monoclinic CdHgMgS4Zn (Cm)
functional: MS-B86bl
hole mass (harmonic mean over directions): 0.364 m_e
energy of mixing from Hg2ZnCdS4 and Mg2ZnCdS4 in the Cm structure: -3.782 meV/atom

W2SSeTe2 (P3m1), As substituting for Se, 1 in 4
functional: SevenNet-l3i5 (machine-learned potential)
remark: doubtful: it includes the strain energy of another functional's geometry
substitution energy: 0.8 eV